First-principles data

When the C_Si–Cl_C pair in 4H-SiC (polytype: 4H, defect charge: +2, total spin: 1/2, Si site: hexagonal, C site: quasi-cubic, approx. defect point group: Cs) is calculated with HSE06, the combined contribution of all carbon atoms to the net spin magnetisation is 0.70 electrons, the combined contribution of all chlorine atoms to the net spin magnetisation is 0.02 electrons and the combined contribution of all silicon atoms to the net spin magnetisation is 0.28 electrons.